DFT results

SrOsF6 (R-3) (keeping the BaOsF6 lattice) was studied in PBEsol (remark: doubtful: the cells may differ in a second way, such as a distortion that only some of them made, so their differences needn't come from the stated change), where its mean distance from the Sr site to its 12 nearest neighbours equals 2.794 Å.